Computed values

1. AgBTeSe (space group I2$_1$2$_1$2$_1$, no. 24): OFR2 (remark: doubtful: the cell and its end members may not have kept one structure) energy of mixing from AgBSe2 and AgBTe2 in the I-42d structure 7.543 meV/atom